Calculated properties

## InAl5P2As4 in P3m1, (0001) in-plane biaxial strain of -1.5%
DFT (r2SCAN) results
hole mass (harmonic mean over directions): 0.310 m_e
median energy of the optical transitions: 4.923 eV
energy relative to the unstrained cell: 5.680 meV/atom
mean in-plane stress, positive in tension: -2.695 GPa

## InAl3SbAs3 in P3m1
DFT (r2SCAN) results
hole mass (harmonic mean over directions): 0.249 m_e
shear modulus (Hill average): 35.51 GPa
Young's modulus (Hill average): 90.07 GPa
elastic constant C11: 115.9 GPa
elastic constant C12: 43.25 GPa

## nitrogen in P63/mmc, (0001) in-plane biaxial strain of +1%
PBEsol+D3 results
remark: doubtful
hole mass (harmonic mean over directions): 3.344 m_e

## Ag2MgI4 in Cmmm
rMGGAC results
remark: doubtful
hole mass (harmonic mean over directions): 0.437 m_e

## Cd2Zn3STe4 in R3m
DFT (r2SCAN) results
hole mass (harmonic mean over directions): 0.250 m_e

## AgPbSeF in P4/nmm, +2% (001) biaxial strain, out-of-plane dimension fixed
DFT (r2SCAN) results
hole mass (harmonic mean over directions): 0.686 m_e
energy relative to the unstrained cell: 6.576 meV/atom
mean in-plane stress, positive in tension: 2.729 GPa

## AgCNS in C2/c, +3% strain along [100], no Poisson relaxation
DFT-PBEsol results
hole mass (harmonic mean over directions): 1.060 m_e
energy relative to the unstrained cell: 1.458 meV/atom
uniaxial stress, positive in tension: 1.083 GPa

## Bi2Pb2O7 in Fd-3m
DFT (r2SCAN) results
hole mass (harmonic mean over directions): 4.346 m_e

## LaGaB2O6 in R-3, at the lattice parameters of YGaB2O6
DFT (r2SCAN) results
remark: doubtful
hole mass (harmonic mean over directions): 2.214 m_e

## C4H5N3O2 in P1
GLLB-SC results
hole mass (harmonic mean over directions): 1.824 m_e

## BaSrHfS4 in Cmmm, (001) in-plane biaxial strain of +0.5%
DFT (r2SCAN) results
remark: doubtful
hole mass (harmonic mean over directions): 0.890 m_e

## NaCdI3 in R-3, -2% biaxial strain in the (0001) plane
GLLB-SC results
hole mass (harmonic mean over directions): 0.973 m_e

## In2S3 in Cc, -4.5% uniaxial strain along [010], other dimensions held
PBEsol+D3 results
hole mass (harmonic mean over directions): 0.949 m_e

## Cs2AuBi in Cmcm, +3% biaxial strain in the (100) plane, other dimensions held
DFT-PBEsol results
hole mass (harmonic mean over directions): 1.122 m_e
energy relative to the unstrained cell: 7.103 meV/atom
mean in-plane stress, positive in tension: 0.850 GPa

## Al7PAs2Sb4 in R3m, at 2 GPa
DFT-PBEsol results
hole mass (harmonic mean over directions): 0.262 m_e

## BaPd2S4 in P21/m, +1.6% biaxial strain in the (001) plane
DFT-PBEsol results
hole mass (harmonic mean over directions): 1.125 m_e
energy relative to the unstrained cell: 2.300 meV/atom
mean in-plane stress, positive in tension: 1.107 GPa

## Pb4CaTe5 in R-3m
SCAN results
hole mass (harmonic mean over directions): 0.147 m_e

## C5H10N2O5 in C2/c, 1.5 GPa
r2SCAN+D3(BJ) results
remark: doubtful
hole mass (harmonic mean over directions): 7.260 m_e

## Cd5ZnSTe5 in Pmm2
WC results
hole mass (harmonic mean over directions): 0.151 m_e

## In2Ga3P4Sb in Cm
DFT (r2SCAN) results
hole mass (harmonic mean over directions): 0.168 m_e

## C2N4O4S3 in C2/c, 1.5 GPa
optB88-vdW results
hole mass (harmonic mean over directions): 3.171 m_e

## C8H2Cl4O4 in C2/m, 4.5 GPa
DFT (r2SCAN) results
remark: doubtful
hole mass (harmonic mean over directions): 3.344 m_e

## RbKHgTe in F-43m
MGGAC results
hole mass (harmonic mean over directions): 0.555 m_e

## CsHgN3O6 in R3
hybrid DFT (HSE06) results
remark: doubtful
hole mass (harmonic mean over directions): 1.249 m_e

## tungsten ditelluride in P-6m2, (0001) in-plane biaxial strain of -1.5%
DFT (r2SCAN) results
hole mass (harmonic mean over directions): 0.625 m_e

## alpha-Bi2SeO5 in Aem2, +3.6% shear strain between [001] and [100]
r2SCAN+D3(BJ) results
remark: doubtful
hole mass (harmonic mean over directions): 2.125 m_e

## Na2BeGeSb2 in P3m1
DFT (r2SCAN) results
hole mass (harmonic mean over directions): 0.517 m_e
median energy of the optical transitions: 3.188 eV

## alpha-cristobalite germania in P41212, -1.6% uniaxial strain parallel to [110]
DFT (r2SCAN) results
hole mass (harmonic mean over directions): 2.645 m_e
energy relative to the unstrained cell: 0.387 meV/atom
uniaxial stress, positive in tension: -0.521 GPa

## ZnBi2Se4 in R3m
r2SCAN+D3(BJ) results
hole mass (harmonic mean over directions): 1.168 m_e

## AgRbK2Cl4 in P2/m
DFT (r2SCAN) results
remark: doubtful
hole mass (harmonic mean over directions): 5.118 m_e

## SrCu2O2 in I41/amd, +2% (100) biaxial strain, out-of-plane dimension fixed
HLE16 results
hole mass (harmonic mean over directions): 1.483 m_e

## orthorhombic indium vanadate, +3% (001) biaxial strain, out-of-plane dimension fixed
DFT (r2SCAN) results
hole mass (harmonic mean over directions): 2.082 m_e
energy relative to the unstrained cell: 17.02 meV/atom
mean in-plane stress, positive in tension: 6.428 GPa